DFT-r2SCAN predicts that a substitutional hafnium impurity at the zirconium site (next to 2 N and 2 O) in Zr$_8$N$_3$O$_2$ (C2/m) (sublattice concentration 1/16) has a density of states within about 0.4 eV of the Fermi level of 0.475 states/eV per atom.

HISS predicts that a neutral C vacancy in Ti3ZnCN (P-3m1) (48-atom cell) has a density of states within about 0.4 eV of the Fermi level of 0.322 states/eV per atom.

DFT-r2SCAN gives the neutral aluminum self-interstitial in Al$_8$Ir$_4$V$_3$ (Pm-3m) (supercell size: 30 atoms) a density of states within about 0.4 eV of the Fermi level of 0.351 states/eV per atom, a spin polarisation near the Fermi level of 35.61 %, a net spin moment of the cell of 16.41 μB and a largest spin moment on one atom of 2.296 μB.

DFT-HSE06 predicts that Ti$_3$HfC$_2$As$_2$ (P3m1) has a density of states within about 0.4 eV of the Fermi level of 0.447 states/eV per atom.

r²SCAN+SOC predicts that In$_2$Au$_3$Pt (C2/m) has a density of states within about 0.4 eV of the Fermi level of 0.315 states/eV per atom.

BEEF-vdW gives a substitutional germanium impurity at the silicon site (3-fold site) in Ni$_2$Hf$_2$Si$_3$ (P2$_1$/m) (sublattice concentration 1/12) a density of states within about 0.4 eV of the Fermi level of 0.414 states/eV per atom.

DFT (LDA) gives a substitutional zirconium impurity at the uranium site (next to 2 Fe and 12 Si) in Fe$_2$U$_3$Si$_7$ (P2/m) (sublattice concentration 1/6) a density of states within about 0.4 eV of the Fermi level of 1.315 states/eV per atom, a spin polarisation near the Fermi level of 36.50 %, a net spin moment of the cell of 5.005 μB and a largest spin moment on one atom of 1.167 μB.

SG4 gives a neutral vacancy on the tin sublattice (site 1 of 2) in Sn$_2$AgSb$_3$ (Cc) (supercell size: 36 atoms) (remark: doubtful: a label or description may not fit the structure that was computed) a density of states within about 0.4 eV of the Fermi level of 0.251 states/eV per atom.

DFT-r2SCAN predicts that HfMgAs (Fmmm) has a density of states within about 0.4 eV of the Fermi level of 0.383 states/eV per atom, a shear modulus (Hill average) of 49.82 GPa, a Young's modulus (Hill average) of 125.4 GPa, a Poisson's ratio (Hill average) of 0.259, a longitudinal speed of sound in a polycrystal of 4.467 km/s and a transverse speed of sound in a polycrystal of 2.549 km/s.

mBEEF gives a substitutional gold impurity at the palladium site (next to 3 Ga, 4 Pd, 3 Sc and 1 Zr) in Ga$_2$Pd$_4$ZrSc (P-6m2) (sublattice concentration 1/16) a density of states within about 0.4 eV of the Fermi level of 0.522 states/eV per atom.

LAK gives a substitutional rhenium impurity at the nickel site in B2 nickel monoaluminide (sublattice concentration 1/16) a density of states within about 0.4 eV of the Fermi level of 0.477 states/eV per atom.

DFT-PBEsol predicts that Co$_5$Rh$_3$Ir$_2$ (P3m1) (remark: doubtful) has a density of states within about 0.4 eV of the Fermi level of 1.198 states/eV per atom.

DFT-PBEsol gives a neutral niobium antisite on the tantalum site in ordered Ta$_{0.125}$Nb$_{0.875}$ (I4/mmm) (supercell size: 32 atoms) a density of states within about 0.4 eV of the Fermi level of 1.393 states/eV per atom.

rVV10 predicts that TaSn2Pt2Se10 (P-3m1) has a density of states within about 0.4 eV of the Fermi level of 0.296 states/eV per atom.

rev-vdW-DF2 gives a substitutional germanium impurity at the silicon site in PdBaSi (P2$_1$3) (sublattice concentration 1/8) a density of states within about 0.4 eV of the Fermi level of 0.351 states/eV per atom.

r²SCAN+D3(BJ)-ATM predicts that a substitutional nitrogen impurity at the oxygen site (site 3 of 4) in Ti$_6$O$_7$ (C2/m) (sublattice concentration 1/14) has a density of states within about 0.4 eV of the Fermi level of 0.405 states/eV per atom.

DFT-r2SCAN predicts that a substitutional manganese impurity at the nickel site (next to 8 Al, 5 Ni and 1 Ru) in Al$_6$Ni$_3$Co$_2$Ru (Pmm2) (sublattice concentration 1/6) has a density of states within about 0.4 eV of the Fermi level of 0.336 states/eV per atom, a spin polarisation near the Fermi level of 7.76 %, a net spin moment of the cell of 6.424 μB and a largest spin moment on one atom of 3.307 μB.

DFT-HSE06 gives Pd$_2$GdSiGe (Cmcm) a density of states within about 0.4 eV of the Fermi level of 0.370 states/eV per atom, a spin polarisation near the Fermi level of -5.70 %, a largest spin moment on one atom of 7.122 μB and an energy of mixing from GdPd2Si2 and GdPd2Ge2 in the I4/mmm structure of -4.046 meV/atom.

DFT-HSE06 gives a neutral vacancy on the oxygen sublattice in AlZrSr$_2$O$_6$ (Fm-3m) (supercell size: 30 atoms) a density of states within about 0.4 eV of the Fermi level of 0.256 states/eV per atom.

DFT-r2SCAN predicts that a neutral vacancy on the tantalum sublattice (14-fold site) in Cu$_2$Ta$_3$ (I4/mmm) (supercell size: 25 atoms) has a density of states within about 0.4 eV of the Fermi level of 0.566 states/eV per atom.

WC gives Cu$_2$Co$_5$Ru (P-6m2) a density of states within about 0.4 eV of the Fermi level of 1.004 states/eV per atom, a spin polarisation near the Fermi level of -35.43 % and a largest spin moment on one atom of 1.589 μB.

rVV10 gives Ru substituting for In in Bi2Te3-type In2Te3 (R-3m) (1 in 14) a density of states within about 0.4 eV of the Fermi level of 0.429 states/eV per atom.

DFT-r2SCAN predicts that Ta substituting for Ti (14-fold site) in TiW (I4/mmm) (1 in 16) has a density of states within about 0.4 eV of the Fermi level of 1.250 states/eV per atom.

rVV10 predicts that NbMo3Se4Te4 (P3m1) has a density of states within about 0.4 eV of the Fermi level of 0.362 states/eV per atom.